crystal	symmetry	case	theory	result
RbAg3Te2	P-3m1	+0.8% biaxial strain in the (0001) plane	r2SCAN+D4	static k value 7
ordered RbNa₀.₅Li₀.₅Se	P-4m2	-	HSE06 hybrid DFT	calculated minimum direct band gap 3.304 eV